Computed values

| compound | symmetry | case | method | remark | result |
|---|---|---|---|---|---|
| (2×1) Si(001) with H termination everywhere else | - | band of the rock of SiH2 bonded to Cl and Sn (one mode per cell) at the reacting site after the step SiH2Cl2(g) → SiH2Cl* + Cl* (at the two atoms of one dimer (bare Si and bare Sn)), cell covering 2.4 square nanometres | r2SCAN+rVV10 | the product may have lower forms | harmonic wavenumber 438 cm-1; harmonic wavenumber with D in place of H 335 cm-1 |
| α-quartz SiO2 | P3221 | N on O's site, charge +1, C1 symmetry, local vibrational mode: the only one, an asymmetric Si-N-Si stretch, in a phonon gap | HSE06 at r2SCAN's lattice | its lab check passed, but had no case like this; may lie within the host's longitudinal optical band | harmonic wavenumber 874 cm-1 |